WC run on ordered Sn0.25Ge0.75Se2 [C2] finished: mean electron mass = 0.21 electron masses
MS0 run on LuSr2PO6 [Fm-3m] finished: mean electron mass = 0.78 electron masses
r2SCAN+rVV10+SOC run on Bi2SrS4 [R-3m] finished: mean electron mass = 0.31 electron masses
DFT-LDA run on Sn4SiGe3Se12 [P1] finished: mean electron mass = 0.70 electron masses
DFT (PBEsol) run on GaB4N3P2 [Imm2] finished: mean electron mass = 0.43 electron masses
vdW-DF3-opt1 run on ordered Cs1.5Rb0.5Te [P-4m2] finished: mean electron mass = 0.30 electron masses
EV93 run on Rh3P3I4Cl2 [Cm] finished: mean electron mass = 0.41 electron masses
rev-vdW-DF2 run on Zn4PbTe2Se3 [Cm] finished: mean electron mass = 0.80 electron masses
r2SCAN meta-GGA run on Ag2InAlTe2Se2 [P1] finished: mean electron mass = 0.11 electron masses
r2SCAN meta-GGA run on InAlZnO4 [Imma] finished: mean electron mass = 0.28 electron masses
r2SCAN meta-GGA run on ordered BiTeSe0.5S0.5 [P-1] (remark: doubtful: the gap is so narrow that the bands may be inverted) finished: mean electron mass = 0.07 electron masses
optB86b-vdW run on SnPb2MgTeS3 [Pm] (remark: doubtful) finished: mean electron mass = 0.23 electron masses